First-principles data

Within DFT (r2SCAN), CaEu(CN2)Br2 (space group Cm) is found to have a computed minimum direct band gap of 1.33 eV.

Within r2SCAN+rVV10, C10H14N8O5 (space group Pmmn) is found to have a computed minimum direct band gap of 5.19 eV.

Within hybrid DFT (HSE06), Ag3Bi3ZrSe8 (space group R-3m) is found to have a computed minimum direct band gap of 1.59 eV, a computed E_g (with SOC) of 0.57 eV and a computed direct band gap with SOC of 1.11 eV.

Within hybrid DFT (HSE06), RbTl2BrF2 (space group P21/m) is found to have a computed minimum direct band gap of 4.13 eV, a computed E_g (with SOC) of 3.61 eV and a computed direct band gap with SOC of 3.87 eV.

Within hybrid DFT (HSE06), cubic elpasolite Cs2KEuCl6 is found to have a computed minimum direct band gap of 2.80 eV.

Within hybrid DFT (HSE06), CuCNH2S2 (space group P212121) is found to have a computed minimum direct band gap of 2.84 eV and a computed E_g (with SOC) of 2.73 eV.

BaWO4 (space group I41/amd) was studied in hybrid DFT (HSE06), where its computed minimum direct band gap equals 6.12 eV, its computed E_g (with SOC) equals 6.09 eV and its computed direct band gap with SOC equals 6.12 eV.

Within hybrid DFT (HSE06), Ba2HfZrS6 (space group Fm-3m) is found to have a computed minimum direct band gap of 1.31 eV, a computed E_g (with SOC) of 1.26 eV and a computed direct band gap with SOC of 1.26 eV.

Within hybrid DFT (HSE06), C16H18N2Zn (space group P-1) is found to have a computed minimum direct band gap of 2.64 eV and a computed E_g (with SOC) of 2.59 eV.

AlTaO4 (space group I41md) was studied in DFT (r2SCAN), where its computed minimum direct band gap equals 3.22 eV and its computed E_g (with SOC) equals 3.19 eV.

Na4Ti5O12 (space group C2/m) was studied in hybrid DFT (HSE06), where its computed minimum direct band gap equals 4.65 eV and its computed E_g (with SOC) equals 4.57 eV.

Within r2SCAN+rVV10, NaTl2AsCl6 (space group R-3) is found to have a computed minimum direct band gap of 3.57 eV and a computed E_g (with SOC) of 3.44 eV.

Within DFT (r2SCAN), LaHSe (space group P63/mmc) is found to have a computed minimum direct band gap of 2.53 eV.

CrTa2O5N (space group Cm) was studied in r2SCAN+U, where its computed minimum direct band gap equals 2.18 eV and its computed E_g (with SOC) equals 2.16 eV.

Pb4AtBr7 (space group P3m1) was studied in hybrid DFT (HSE06), where its computed minimum direct band gap equals 2.81 eV, its computed E_g (with SOC) equals 1.35 eV and its computed direct band gap with SOC equals 1.35 eV.

Within hybrid DFT (HSE06), C24H16N2 (space group Cm) is found to have a computed minimum direct band gap of 3.73 eV and a computed E_g (with SOC) of 3.71 eV.

Cs4PaO2(CO3)3 (space group C2/c) was studied in DFT (r2SCAN), where its computed minimum direct band gap equals 0.12 eV and its computed E_g (with SOC) equals 0.22 eV.

Within hybrid DFT (HSE06), K2MnBr2F2 (space group I4/mmm) is found to have a computed minimum direct band gap of 5.53 eV.

Within hybrid DFT (HSE06), rhodochrosite (MnCO3) (space group R-3c) is found to have a computed minimum direct band gap of 5.59 eV.

C11H22INO2 (space group P21) was studied in r2SCAN+rVV10, where its computed minimum direct band gap equals 4.94 eV and its computed E_g (with SOC) equals 4.75 eV.

AcCuSbH (space group P3m1) was studied in hybrid DFT (HSE06), where its computed minimum direct band gap equals 1.71 eV, its computed E_g (with SOC) equals 0.66 eV and its computed direct band gap with SOC equals 1.49 eV.

SrRhAsO6 (space group P312) was studied in hybrid DFT (HSE06), where its computed minimum direct band gap equals 1.48 eV.

Within hybrid DFT (HSE06), Ag3CmF7 (space group Cm) is found to have a computed minimum direct band gap of 0.25 eV.

Tl2Sr3O6 (space group Pbam) was studied in hybrid DFT (HSE06), where its computed minimum direct band gap equals 1.83 eV, its computed E_g (with SOC) equals 1.82 eV and its computed direct band gap with SOC equals 1.82 eV.

Within hybrid DFT (HSE06), Na2Cu(SO4)2·6H2O (space group P21/c) is found to have a computed minimum direct band gap of 4.72 eV.

Within hybrid DFT (HSE06), RbTlI2 (space group R-3m) is found to have a computed minimum direct band gap of 3.83 eV, a computed E_g (with SOC) of 3.44 eV and a computed direct band gap with SOC of 3.44 eV.

Am2ClF6 (space group C2/m) was studied in hybrid DFT (HSE06), where its computed minimum direct band gap equals 0.38 eV.

Within hybrid DFT (HSE06), K3Na2I3Br2 (space group I4/mmm) is found to have a computed minimum direct band gap of 4.46 eV, a computed E_g (with SOC) of 4.13 eV and a computed direct band gap with SOC of 4.13 eV.

Within hybrid DFT (HSE06), Rb3TlCr2O8 (space group P-3m1) is found to have a computed minimum direct band gap of 3.76 eV, a computed E_g (with SOC) of 3.65 eV and a computed direct band gap with SOC of 3.66 eV.

Within hybrid DFT (HSE06), KSrCuH4 (space group P21/m) is found to have a computed minimum direct band gap of 3.79 eV and a computed E_g (with SOC) of 3.60 eV.

Within hybrid DFT (HSE06), TlBa2BiO6 (space group C2/m) is found to have a computed minimum direct band gap of 0.54 eV, a computed E_g (with SOC) of 0.52 eV and a computed direct band gap with SOC of 0.52 eV.

Within hybrid DFT (HSE06), C18H14ClNO3 (space group P21) is found to have a computed minimum direct band gap of 4.38 eV and a computed E_g (with SOC) of 4.36 eV.